{"formula": "ordered In0.625Ga0.375Se0.875S0.125", "sg": "No. 156", "xc": "HSE06+D3", "calculated bandgap [eV]": 1.32}
{"formula": "TiV2W", "sg": "No. 71", "case": "biaxial ε∥ = -1%, (100) plane", "xc": "HSE12s", "calculated bandgap [eV]": 0.00}
{"formula": "ordered BaPdSe0.5S1.5", "sg": "No. 5", "xc": "rSCAN", "calculated bandgap [eV]": 0.41}
{"formula": "NbRh5V4", "sg": "No. 123", "case": "+2.4% uniaxial deformation along [100]", "xc": "DFT (PBEsol)", "calculated bandgap [eV]": 0.00}